PBEsol predicts that a two-dimensional structure of Ga4TeSeS2 has an energy of formation of -0.52 eV/atom.
PBE gives the (010) facet of InGaAlAs3 (indium gallium aluminum arsenide) (No. 8) (film thickness 6.2 Å) an electron affinity of 4.64 eV.